Simulation summary

Crystal; Space group; Theory; Lowest zone-center optical phonon frequency (negative if imaginary) [1/cm]
SnBrCl; Cmmm; rev-vdW-DF2; -26.45